Simulation summary

[PET-MAD-S 1.6 (machine-learned potential)] TaSi5C6 (P-4m2): shear modulus (Hill average) = 129.8 GPa, Young's modulus (Hill average) = 322.3 GPa, elastic constant C11 = 437.3 GPa, elastic constant C12 = 36.88 GPa, elastic constant C13 = 142.7 GPa, elastic constant C33 = 352.7 GPa
[DFT-r2SCAN] Mg2SnO4 (C2/m), +0.75% [100] uniaxial strain: longest distance from O to its first shell of neighbours = 2.130 Å, mean transverse strain = -0.182 %